Within HSE06, P substituting for S (site 3 of 3) in Zn6S5Te (R3) (1 in 20) is found to have an energy of substitution of 2.7 eV.
A cobalt dopant on a scandium site in scandium orthoaluminate perovskite (Pnma, #62) (1 in every 8 substituted) was studied in r2SCAN, where its energy of substitution equals 7.5 eV.
Within r²SCAN+rVV10, a silver dopant on a magnesium site in tetragonal MgZr$_3$Ti$_2$ (P4/mmm, #123) (1 in every 4 substituted) is found to have an energy of substitution of 0.0 eV.
Within PBEsol, As substituting for P (site 1 of 2) in NaP2SbS6 (P21) (1 in 8) is found to have an energy of substitution of 1.0 eV.
Within rMS-RPBEl, a silver dopant on a magnesium site in orthorhombic CaMg$_2$Ir (Cmcm, #63) (1 in every 16 substituted) (remark: doubtful: it includes the strain energy of another functional's geometry) is found to have an energy of substitution of 0.5 eV.
A hafnium dopant on a molybdenum site (site 1 of 2) in trigonal molybdenum mononitride (P31c, #159) (1 in every 24 substituted) was studied in PBEsol (remark: doubtful: a reported test of magnetic order or of stability may not show what is said of it), where its energy of substitution equals -1.8 eV.
Within MS-B86bl, a titanium dopant on a niobium site in monoclinic Nb$_2$Mo$_2$C$_3$ (C2/m, #12) (1 in every 8 substituted) (remark: doubtful: it includes the strain energy of another functional's geometry) is found to have an energy of substitution of -0.9 eV.
Within MS-PBEl, a nitrogen dopant on an oxygen site (3-fold site) in glaserite-type K$_{1.5}$Na$_{0.5}$MoO$_4$ (P$\bar{3}$m1, #164) (1 in every 24 substituted) (remark: doubtful: it includes the strain energy of another functional's geometry) is found to have an energy of substitution of 5.0 eV.
An indium dopant on a gallium site (site 4 of 4) in orthorhombic ordered GaP$_{0.875}$As$_{0.125}$ (Fmm2, #42) (1 in every 24 substituted) was studied in r²SCAN+D3(BJ), where its energy of substitution equals 0.5 eV.
A copper dopant on a silicon site in Mn5Si3-type Y$_5$Si$_3$ (1 in every 12 substituted) was studied in PBEsol, where its energy of substitution equals 2.1 eV.
Within r²SCAN+rVV10, a nickel dopant on a vanadium site (site 2 of 2) in hexagonal V$_4$AuC$_2$S (P$\bar{6}$m2, #187) (1 in every 16 substituted) is found to have an energy of substitution of 1.8 eV.
Within r2SCAN, a platinum dopant on a copper site in monoclinic Cu$_2$In$_2$Sb (C2/m, #12) (1 in every 12 substituted) is found to have an energy of substitution of -1.2 eV.
Within TM, an antimony dopant on a tin site in A15 V$_3$Sn (Pm$\bar{3}$n, #223) (1 in every 8 substituted) (remark: doubtful: it includes the strain energy of another functional's geometry) is found to have an energy of substitution of -0.7 eV.
A cadmium dopant on a zinc site in monoclinic CuZnGaSe$_3$ (Cm, #8) (1 in every 6 substituted) was studied in PBEsol, where its energy of substitution equals 0.3 eV.
A zinc dopant on a zirconium site in hexagonal Zr$_3$O (P6$_3$22, #182) (1 in every 18 substituted) was studied in PBEsol, where its energy of substitution equals 1.0 eV.
Ta substituting for Ti in TiMo2Al8 (Cm) (1 in 5) was studied in HSE06, where its energy of substitution equals 0.1 eV.